Calculated properties

compound & method & remark & result \\
\hline
amorphous antimony-selenium (34 at.% Sb and 66 at.% Se) & r2SCAN+rVV10 & a learned potential made the glass & dens. 5.16 g/cm3 \\
amorphous Sn$_{20.5}$In$_{15.4}$O$_{64.1}$ & r2SCAN+rVV10 & a learned potential made the glass & high-frequency dielectric constant 4.36; static dielectric constant ε$_{0}$ 15.1 \\
amorphous Ti$_{20.3}$Mg$_{19.5}$O$_{60.2}$ & r2SCAN+rVV10 & a learned potential made the glass & Cahill-Pohl lower limit to the thermal conductivity at room temperature 1.3 W/(m K); high-temperature k$_{min}$ from the Cahill model 1.6 W/(m K); longitudinal sound speed c$_{L}$ 6.77 km/s; transverse sound velocity 3.60 km/s \\
amorphous germanium-tellurium-selenium (37 at.% Ge, 56 at.% Te and 7 at.% Se) & r2SCAN with HSE06's shift & a learned potential made the glass & refractive index at 1550 nm 4.340 \\